Calculated properties

| compound | system | functional | remark | result |
|---|---|---|---|---|
| F at the Σ3 (112)[1-10] symmetric tilt grain boundary in bcc W | substituting on the most compressed W site, one solute atom per 0.74 nm² | r2SCAN | this method missed its lab check | segregation energy ΔE_seg from a bulk W substitutional site (negative if bound) -0.52 eV |
| Si segregated to the coincidence interface between W(001) and TiN(001) | 1 solute per 0.80 nm², 8:9 surface unit cell match, twist angle 45°, TiN strain -0.2% and -0.2% | RPBE | not checked against measurements; an idealized interface, with no sites tried inside the TiN | segregation energy at the most stable site, relative to a substitutional site in bulk W (negative = favorable segregation) -1.70 eV |